formula	space group	theory	result
LaNi2N4	I41/a, No. 88	r2SCAN	elastic constant C33 344.1 GPa; elastic constant C44 33.98 GPa; Poisson's ratio (Hill average) 0.419; longitudinal speed of sound in a polycrystal 5.163 km/s; transverse speed of sound in a polycrystal 1.932 km/s; elastic Debye temperature 288.6 K
RhNi6Cu5	Immm, No. 71	TM	net magnetic moment 0.23 μB/atom